First-principles data

| Crystal | Case | Theory | Remark | Result |
|---|---|---|---|---|
| rutile TiO2 with 1 Sr for Ti and 2 F for O in 8 formula units | lowest arrangement found, stress-free, space group Imm2, the ideal rutile cell's axes a ≤ b, single domain at 0 K and fixed strain | r2SCAN+rVV10 with PBEsol's Born charges and ε∞ | this method missed its lab check; undoped rutile TiO2 comes out much too soft | isotropic average of the static dielectric tensor 33.8; static dielectric constant ε0 in the a direction 35.4; static dielectric constant along b 35.4; static relative permittivity along the c axis 30.6 |
| polar orthorhombic Pca2_1 phase of HfO2 with 12.5% of its cations replaced by Y plane by plane in adjacent planes normal to its a axis and 3.12% of its O sites vacant for charge compensation | σ = 0, Hf28Y4O62 supercell | GGA-PBEsol | - | mean static dielectric constant at fixed strain 23.5; long-axis (a) static dielectric constant, strain-clamped 20.3; static dielectric constant along b at fixed strain 24.1; polar-axis (c) static dielectric constant, strain-clamped 26.0 |
| Ca-alloyed SrTiO3 perovskite with 3 Ca on the Sr sublattice per 8 formula units | one quasi-random cell, stress-free, space group Pm, pseudocubic axes a ≤ b ≤ c, single domain at 0 K and fixed strain | r2SCAN+rVV10 with PBEsol's Born charges and ε∞ | this method missed its lab check; the perovskite cell's tilts and polarity may come from its cation order; a very soft mode makes the permittivity uncertain along one axis; the cell is polar, so this may be a frozen ferroelectric's response; omits the quantum motion that keeps real SrTiO3 non-polar | isotropic average of the static dielectric tensor 262; static dielectric constant ε0 in the a direction 485; static dielectric constant along b 194; static relative permittivity along the c axis 107 |
| tetragonal (P42/nmc) HfO2 with Ca on 3.12% of the cation sites and compensating vacancies on 1.56% of the O sites | clamped to the polar phase's (111) plane at +1% biaxial strain, in its own lowest orientation, one quasi-random Hf31CaO63 cell | r2SCAN+rVV10 | this method missed its lab check; the tetragonal cell is distorted, and is tetragonal only on average | mean static dielectric constant at fixed strain 27.0; static permittivity normal to the film at fixed strain, with its fourfold axis at about 55° to the film's normal 25.6; minimum principal value of the static relative permittivity tensor at fixed strain 20.1; second-largest principal static permittivity at constant strain 28.8; highest principal static relative permittivity at constant strain 32.1 |
| tetragonal (P42/nmc) ZrO2 with Nd on 18.8% of the cation sites and compensating vacancies on 4.69% of the O sites | stress-free, one quasi-random Zr26Nd6O61 cell | r2SCAN+rVV10 | this method missed its lab check; the tetragonal cell is distorted, and is tetragonal only on average; nearer to cubic than to tetragonal | mean static dielectric constant at fixed strain 33.4; minimum principal value of the static relative permittivity tensor at fixed strain 28.2; second-largest principal static permittivity at constant strain 32.5; highest principal static relative permittivity at constant strain 39.5 |
| tetragonal (P42/nmc) ZrO2 co-doped with 6.25 at.% La and 6.25 at.% V (cation basis) | zero stress, one Zr28La2V2O64 special quasirandom structure (SQS) | GGA-PBEsol | the same calculation in r2SCAN+rVV10 missed its lab check | mean static dielectric constant at fixed strain 41.1; minimum principal value of the static relative permittivity tensor at fixed strain 26.5; second-largest principal static permittivity at constant strain 46.7; highest principal static relative permittivity at constant strain 50.0 |
| tetragonal P42/nmc ZrO2 with Ce substituting 6.25% of the cations | on a (111) polar-phase template at +1% epitaxial strain, in its own energetically favored orientation, one Zr30Ce2O64 quasirandom configuration | DFT-LDA | the same calculation in r2SCAN+rVV10 missed its lab check | mean static dielectric constant at fixed strain 43.3; static permittivity normal to the film at fixed strain, with its fourfold axis at about 55° to the film's normal 34.8; minimum principal value of the static relative permittivity tensor at fixed strain 21.0; second-largest principal static permittivity at constant strain 45.7; highest principal static relative permittivity at constant strain 63.2 |
| O-deficient, La-doped monoclinic Hf0.5Zr0.5O2 (P21/c), 12.5% of cation sites holding La and 3.12% of O sites empty for charge neutrality | zero stress, one Hf14Zr14La4O62 special quasirandom structure (SQS) | DFT-LDA | - | mean static dielectric constant at fixed strain 19.4; minimum principal value of the static relative permittivity tensor at fixed strain 16.7; second-largest principal static permittivity at constant strain 19.9; highest principal static relative permittivity at constant strain 21.5 |
| cation–anion co-doped tetragonal HfO2 (P42/nmc) with Nb on 3.12% of cation sites and N on 1.56% of anion sites | zero stress, one Hf31NbO63N special quasirandom structure (SQS) | r²SCAN | the same calculation in r2SCAN+rVV10 missed its lab check; the tetragonal cell is distorted, and is tetragonal only on average; functionals disagree widely | mean static dielectric constant at fixed strain 29.8; minimum principal value of the static relative permittivity tensor at fixed strain 18.3; second-largest principal static permittivity at constant strain 34.8; highest principal static relative permittivity at constant strain 36.3 |
| monoclinic (P21/c) ZrO2 with Y on 12.5% of the cation sites and compensating vacancies on 3.12% of the O sites | clamped to the polar phase's (001) plane at +2% biaxial strain, in its own lowest orientation, one quasi-random Zr28Y4O62 cell | GGA-PBEsol | not checked against measurements | mean static dielectric constant at fixed strain 20.2; εzz(0) at fixed strain, z along the film normal, long and twofold axes perpendicular to z 22.4; ε∞ (mean) 5.09; minimum principal value of the static relative permittivity tensor at fixed strain 17.7; second-largest principal static permittivity at constant strain 20.5; highest principal static relative permittivity at constant strain 22.4 |
| monoclinic (P21/c) Hf0.5Zr0.5O2 with La on 6.25% and Ge on 3.12% of cation sites and compensating vacancies on 1.56% of O sites | zero stress, one Zr15Hf14La2GeO63 special quasirandom structure (SQS) | r²SCAN | - | mean static dielectric constant at fixed strain 20.3; minimum principal value of the static relative permittivity tensor at fixed strain 17.0; second-largest principal static permittivity at constant strain 21.2; highest principal static relative permittivity at constant strain 22.6 |
| polar orthorhombic ZrO2 (space group 29) with cation-site Ga at 6.25% and compensating O vacancies on 1.56% of the O sublattice | (111) film, in-plane biaxial strain -1%, a single quasi-random Zr30Ga2O63 configuration | GGA-PBEsol | not checked against measurements; the polar phase is strongly distorted | mean static dielectric constant at fixed strain 31.9; static dielectric constant perpendicular to the film plane at constant strain 31.4; ε∞ (mean) 5.42; long-axis (a) static dielectric constant, strain-clamped 21.7; static dielectric constant along b at fixed strain 32.1; polar-axis (c) static dielectric constant, strain-clamped 41.8 |
| polar orthorhombic (Pca21) HfO2 with Ti on 12.5% of the cation sites | (111) film at 0% biaxial strain, one quasi-random Hf28Ti4O64 cell | GGA-PBEsol | not checked against measurements | mean static dielectric constant at fixed strain 26.8; static dielectric constant perpendicular to the film plane at constant strain 26.4; ε∞ (mean) 5.45; long-axis (a) static dielectric constant, strain-clamped 23.5; static dielectric constant along b at fixed strain 29.6; polar-axis (c) static dielectric constant, strain-clamped 27.3 |
| monoclinic (P21/c) ZrO2 with Ti on 6.25% of the cation sites | clamped to the polar phase's (111) plane at -2% biaxial strain, in its own lowest orientation, one quasi-random Zr30Ti2O64 cell | r²SCAN | not checked against measurements; the monoclinic phase is strongly distorted | mean static dielectric constant at fixed strain 23.4; out-of-plane static dielectric constant at constant strain, long axis about 55° and twofold axis about 55° off the film normal, the normal lying in its acute angle 21.5; ε∞ (mean) 4.93; minimum principal value of the static relative permittivity tensor at fixed strain 17.1; second-largest principal static permittivity at constant strain 23.4; highest principal static relative permittivity at constant strain 29.8 |
| polar orthorhombic HfO2 (space group 29) with cation-site La at 6.25% and compensating O vacancies on 1.56% of the O sublattice | (001) film, in-plane biaxial strain +3%, a single quasi-random Hf30La2O63 configuration | GGA-PBEsol | not checked against measurements | mean static dielectric constant at fixed strain 28.7; static dielectric constant perpendicular to the film plane at constant strain 30.3; ε∞ (mean) 5.06; long-axis (a) static dielectric constant, strain-clamped 22.4; static dielectric constant along b at fixed strain 33.4; polar-axis (c) static dielectric constant, strain-clamped 30.3 |
| magnesium-doped tetragonal Hf0.5Zr0.5O2 (space group P42/nmc) with Mg on 6.25% of its cation sites and compensating vacancies on 3.12% of its O sites | on a (001) polar-phase template at 0% epitaxial strain, in its own energetically favored orientation, one Hf15Zr15Mg2O62 quasirandom configuration | DFT-LDA | the same calculation in r2SCAN+rVV10 missed its lab check; the tetragonal cell is distorted, and is tetragonal only on average | mean static dielectric constant at fixed strain 32.0; out-of-plane static permittivity at fixed strain, fourfold axis in plane 37.1; minimum principal value of the static relative permittivity tensor at fixed strain 21.3; second-largest principal static permittivity at constant strain 36.7; highest principal static relative permittivity at constant strain 38.0 |
| polar Pca2₁ phase of HfO2 with 18.8 cat.% Ti | zero stress, one Hf26Ti6O64 special quasirandom structure (SQS) | DFT-LDA | - | mean static dielectric constant at fixed strain 26.2; long-axis (a) static dielectric constant, strain-clamped 23.7; static dielectric constant along b at fixed strain 29.7; polar-axis (c) static dielectric constant, strain-clamped 25.3 |
| O-deficient, Ni-doped monoclinic HfO2 (P21/c), 6.25% of cation sites holding Ni and 3.12% of O sites empty for charge neutrality | zero stress, one Hf30Ni2O62 special quasirandom structure (SQS) | r²SCAN | - | mean static dielectric constant at fixed strain 16.9; minimum principal value of the static relative permittivity tensor at fixed strain 14.3; second-largest principal static permittivity at constant strain 17.6; highest principal static relative permittivity at constant strain 18.8 |
| TiO2/HfO2 superlattice (rutile phase, (100) stacking) | 3 and 3 cation planes in turn, stress-free, space group P2, the ideal rutile cell's axes, single domain at 0 K and fixed strain | GGA-PBEsol | the same calculation in r2SCAN+rVV10 missed its lab check; the cell is polar, so this may be a frozen ferroelectric's response; undoped rutile TiO2 comes out much too soft | isotropic average of the static dielectric tensor 38.2; total (electronic + ionic) out-of-plane dielectric constant 38.0; static dielectric constant ε0 in the a direction 38.0; static dielectric constant along b 44.2; static relative permittivity along the c axis 32.6 |
| monoclinic (P21/c) HfO2 with Gd on 6.25% and Sc on 6.25% of cation sites and compensating vacancies on 3.12% of O sites | zero stress, one Hf28Gd2Sc2O62 special quasirandom structure (SQS) | r²SCAN | - | mean static dielectric constant at fixed strain 17.5; minimum principal value of the static relative permittivity tensor at fixed strain 15.0; second-largest principal static permittivity at constant strain 18.0; highest principal static relative permittivity at constant strain 19.5 |
| magnesium-doped tetragonal Hf0.5Zr0.5O2 (space group P42/nmc) with Mg on 3.12% of its cation sites and compensating vacancies on 1.56% of its O sites | zero stress, one Zr16Hf15MgO63 special quasirandom structure (SQS) | r2SCAN+rVV10 | this method missed its lab check; the cell is held, and may deform if free; functionals disagree widely | mean static dielectric constant at fixed strain 62.5; minimum principal value of the static relative permittivity tensor at fixed strain 18.8; second-largest principal static permittivity at constant strain 77.4; highest principal static relative permittivity at constant strain 91.3 |
| polar orthorhombic Hf0.5Zr0.5O2 (space group 29) with cation-site Ba at 3.12% and compensating O vacancies on 1.56% of the O sublattice | (001) film, in-plane biaxial strain -1%, a single quasi-random Zr16Hf15BaO63 configuration | r2SCAN+rVV10 | not checked against measurements | mean static dielectric constant at fixed strain 22.4; static dielectric constant perpendicular to the film plane at constant strain 24.4; ε∞ (mean) 4.88; long-axis (a) static dielectric constant, strain-clamped 19.8; static dielectric constant along b at fixed strain 23.0; polar-axis (c) static dielectric constant, strain-clamped 24.4 |
| polar orthorhombic ZrO2 (space group 29) with cation-site Be at 3.12% and compensating O vacancies on 1.56% of the O sublattice | (001) film, in-plane biaxial strain 0%, a single quasi-random Zr31BeO63 configuration | r2SCAN+rVV10 | not checked against measurements | mean static dielectric constant at fixed strain 26.4; static dielectric constant perpendicular to the film plane at constant strain 30.6; ε∞ (mean) 4.97; long-axis (a) static dielectric constant, strain-clamped 21.5; static dielectric constant along b at fixed strain 27.1; polar-axis (c) static dielectric constant, strain-clamped 30.6 |
| monoclinic (P21/c) Hf0.5Zr0.5O2 with La on 12.5% and Si on 6.25% of cation sites and compensating vacancies on 3.12% of O sites | zero stress, one Hf13Zr13La4Si2O62 special quasirandom structure (SQS) | DFT-LDA | - | mean static dielectric constant at fixed strain 19.2; minimum principal value of the static relative permittivity tensor at fixed strain 17.1; second-largest principal static permittivity at constant strain 19.5; highest principal static relative permittivity at constant strain 21.1 |